Calculated properties

α-cristobalite SiO2(101) with 4.9 single silanols per nm², ordered monolayer of the silanetriol C11H26O3Si (O-H* + R-Si(OH)3 → O-Si(OH)2R* + H2O, R = undecyl), 4.9 molecules per nm², 2 per cell | rev-vdW-DF2 (remark: this kind of calculation missed its lab check; such tilts were far too large; the silanes aren't cross-linked) | mean θ_tilt (tail axis to surface normal) 28.5 deg
bare Cu(100), ordered monolayer of the phosphonic acid C12H27O3P (R-PO(OH)2 → RPO3H* + ½ H2, R = dodecyl), 4.51 molecules per nm², 2 per cell | rev-vdW-DF2 (remark: this kind of calculation missed its lab check; such tilts were far too large) | mean θ_tilt (tail axis to surface normal) 38.5 deg
bare (111)-oriented Cu₂O surface, ordered monolayer of the carboxylic acid C11H5F17O2 (R-COOH → RCOO* + H*, R = 1H,1H,2H,2H-perfluorodecyl, H* on a surface anion), 2.15 molecules per nm², 2 per cell | rev-vdW-DF2 (remark: this kind of calculation missed its lab check; such tilts were far too large; a non-stoichiometric surface may be more stable; protons moved, so the layer isn't quite the equation's product; includes a rearrangement of the surface) | mean θ_tilt (tail axis to surface normal) 60.5 deg
bare (0001)-oriented ruthenium surface, ordered monolayer of the carboxylic acid C12H24O2 (R-COOH → RCOO* + ½ H2, R = undecyl), 4.54 molecules per nm², 2 per cell | rev-vdW-DF2 (remark: this kind of calculation missed its lab check; such tilts were far too large) | mean θ_tilt (tail axis to surface normal) 40 deg
pristine anatase TiO₂(101), ordered monolayer of the amine C10H6F17N (R-NH2 → RNH2*, R = 1H,1H,2H,2H-perfluorodecyl), 2.07 molecules per nm², 2 per cell | rev-vdW-DF2 (remark: this kind of calculation missed its lab check; such tilts were far too large) | mean θ_tilt (tail axis to surface normal) 60.5 deg